| Crystal | Space group | System | Functional | Result |
|---|---|---|---|---|
| Cd6 O1 S5 | P-4m2, No. 115 | - | r2SCAN+rVV10 | average volume per atom 23 Å³ per atom |
| VH2 (111)/trigonal GeO2 (10-11) | - | - | r2SCAN+rVV10 | d_min (film–substrate) 1.76 angstrom |
| AgAlS2 (101)/orthorhombic BaTiO3 (010) | - | - | r2SCAN+rVV10 | interfacial work of separation 1.16 J/m2; d_min (film–substrate) 1.78 angstrom; interface dipole 2.56 eV |
| Er1 Ga1 Pt6 | P4/mmm, No. 123 | (111) surface plane | r2SCAN meta-GGA | surface energy σ 1.8 J/m2 |